According to r2SCAN on HSE06 geometries, substitutional Ru (RuC) in cubic diamond (carbon) (charge +1, spin 1/2, about D2d symmetry, nucleus: Ru with 12 C at 1.82 to 2.58 Å, part of the defect and with the most spin) (remark: not checked against measurements; not a gapped ground state in this method) has a ¹⁰¹Ru quadrupole coupling constant C_Q of 104 MHz.